| Crystal | Case | Theory | Remark | Result |
|---|---|---|---|---|
| HF2⁻ cleavage of Si-C in SiF3-CH2Cl(aq), a cluster model of a low-κ film as made or after plasma | with 3 extra explicit water molecules and 1 M etchant, via an associative route | ωB97M-V/SMD//B3LYP-D4 | this method missed its lab check; no saddle was found, so a constrained structure stands in for it | electronic energy of the first transition state relative to the separated reactants (Si-F forms) -21.7 kJ/mol |
| the aqueous cleavage of the Si-N bond of SiF3-N(CH3)SiH3 (a cluster model of SiCN) by F⁻ | 3 further explicit waters, etchant at 1 mol/L, associative path | ωB97M-V/SMD//B3LYP-D4 | this method missed its lab check; no saddle was found, so a constrained structure stands in for it | electronic energy of the first transition state relative to the separated reactants (Si-F forms) -28.3 kJ/mol |
| ring opening of SiF2O(SiH2O) (a cluster model for strained SiO2) by H3PO4 in water at the Si–O bond of SiF2-O | with 3 extra explicit water molecules and 1 M etchant, via an associative route | ωB97M-V/SMD//B3LYP-D4 | this method missed its lab check; no saddle was found, so a constrained structure stands in for it | electronic energy of the first transition state relative to the separated reactants (Si-O forms) -26.9 kJ/mol |
| the aqueous cleavage of the Si-Si bond of SiHF-Si on an edge of a ten-atom cage cut from silicon and capped with H, as on a (100) face (a cluster model of silicon) by F⁻ with NH4⁺ | 3 further explicit waters, etchant at 1 mol/L, its parts already together, associative path | ωB97M-V/SMD//B3LYP-D4 | this method missed its lab check; no saddle was found, so a constrained structure stands in for it | electronic energy of the first transition state relative to the separated reactants (Si-F forms) -31.7 kJ/mol; electronic energy of the second transition state relative to the separated reactants (Si-Si breaks) -10.4 kJ/mol |
| oxidation of the In–P bond in the InP cluster model In(OH)2(H2O)-PH2 by Cl2 in aqueous solution | microsolvated by 3 additional H2O, c(etchant) = 1 mol/L, oxidation in multiple steps | ωB97M-V/SMD//B3LYP-D4 | this method missed its lab check; no saddle was found, so a constrained structure stands in for it; includes the metal's uptake of water; the metal may hold too few waters | electronic energy of the first transition state relative to the separated reactants (P-Cl forms and Cl-Cl breaks) -68.5 kJ/mol |
| Si–N bond cleavage in Si(NHSiH3)F2-NHSiH3 (a silicon nitride cluster model) by OH⁻ with N(CH3)4⁺ in aqueous solution | with 3 extra water molecules treated explicitly, 1 mol L⁻¹ preassembled etchant, via an associative pathway | ωB97M-V/SMD//B3LYP-D4 | this method missed its lab check; the vibrations don't confirm a saddle | electronic energy of the first transition state relative to the separated reactants (Si-O forms and H transfer) -34.2 kJ/mol |
| the aqueous cleavage of the Si-O bond of Si(OH)3-OSn(OH)3 (a cluster model of a silicate of Sn) by HF | 3 further explicit waters, etchant at 1 mol/L, associative path | ωB97M-V/SMD//B3LYP-D4 | this method missed its lab check; includes the metal's uptake of water; the metal may hold too few waters; forms with a further bridge, which can be much lower, were left out | electronic energy of the first transition state relative to the separated reactants (Si-F forms) -90.1 kJ/mol; electronic energy of the first intermediate relative to the separated reactants (adduct) -100.4 kJ/mol; electronic energy of the second transition state relative to the separated reactants (2 H transfers) -74.0 kJ/mol; electronic energy of the second intermediate relative to the separated reactants (adduct) -123.0 kJ/mol; electronic energy of the third transition state relative to the separated reactants (Si-O breaks) -101.7 kJ/mol |
| the aqueous cleavage of the Ge-Ge bond of GeH(OH)2-GeH3 (a cluster model of germanium) by NH2O⁻ | 3 further explicit waters, etchant at 1 mol/L, associative path | ωB97M-V/SMD//B3LYP-D4 | this method missed its lab check; no saddle was found, so a constrained structure stands in for it | electronic energy of the first transition state relative to the separated reactants (Ge-O forms) -37.9 kJ/mol |
| Ti(OH)3-NHTi(OH)3 + NH3 reaction in water (Ti–N cleavage, cluster model of an oxidized Ti nitride surface) | explicit solvation by 3 further H2O, 1 mol dm⁻³ etchant, mechanism in which the metal first coordinates the new ligand | ωB97M-V/SMD//B3LYP-D4 | this method missed its lab check; includes the metal's uptake of water; the metal may hold too few waters; forms with a further bridge, which can be much lower, were left out | electronic energy of the first transition state relative to the separated reactants (Ti-N forms) -90.7 kJ/mol; electronic energy of the intermediate relative to the separated reactants (with the bond whole and a new group other than water on the metal) -125.5 kJ/mol; electronic energy of the product complex relative to the separated reactants -168.1 kJ/mol |